band alignment in G0W0 (on r²SCAN's bands) run on BaZn2Si2O7 in Cmcm, (110) surface (remark: about 1.4 eV less on a face of like energy) finished: IP (G0W0, most stable surface) = 8.94 eV, G0W0 electron affinity of the most stable surface = 2.50 eV
HSE06, as a correction to r²SCAN+rVV10 run on SrPb3S4 (01-18) in R-3m, no. 166 finished: HSE06 ionisation potential (IP) for the lowest-energy facet = 4.42 eV, electron affinity (EA) from the HSE06 hybrid functional = 2.98 eV
optB86b-vdW run on Fe2P-type Pt2Ge finished: E_form = -0.34 eV/atom
DFT (r2SCAN) run on HfFeGe (11-21) in P-62m, no. 189 finished: adsorption energy E_ads of F at the r2SCAN level = -2.332 eV
DFT (r2SCAN) run on beta-MgPd3 in Pm-3m finished: E_form = -0.46 eV/atom
the study of doping limits (r²SCAN, against HSE06's band edges) run on zinc-blende indium monophosphide finished: upper limit of the Fermi level under n-type doping, measured down from the CBM = -0.95 eV, VBM-referenced Fermi energy at the hole-doping limit = -0.42 eV, larger of the n-type and p-type doping limits = -0.42 eV
the study of a defect (r²SCAN, against HSE06's band edges) run on Y2HfO5 in Cmcm, no. 63, S_i defect finished: defect formation enthalpy at mid-gap EF under the growth conditions most favourable to the defect = 1.95 eV, interstitial formation energy at mid-gap (elemental reference) = 1.49 eV
DFT (r2SCAN) run on Sr10MnRu4O20 in I4/m, no. 87 finished: V/N = 13.7 Å3/atom
r²SCAN+rVV10 run on Ag2MgSiTe4 in I-42m, no. 121 (remark: with most of the surface rearranged) finished: elongation of the equilibrium morphology = 1, degree of flatness of the equilibrium particle shape = 1.238, mean specific surface energy of the Wulff polyhedron = 0.40 J m⁻², formation energy ΔEf for a 5 nm crystallite = -0.193 eV/atom, equilibrium crystal shape (ECS) sphericity Ψ = 0.91
a search for surface states (r²SCAN) run on SrYSi4N7 in P6_3mc, no. 186 finished: calculated extent of unoccupied surface states into the band gap = 0.29 eV, calculated energy by which filled surface states extend into the bandgap = 0.29 eV, calculated energy range of the band gap covered by surface states = 0.58 eV
DFT (r2SCAN) run on HfZr in P-6m2 (remark: −1.25 eV on another face) finished: adsorption energy E_ads of H at the r2SCAN level = -0.80 eV
r²SCAN+rVV10 run on Cu3HgTe2 (20-5) in C2/m, no. 12 finished: work function = 4.99 eV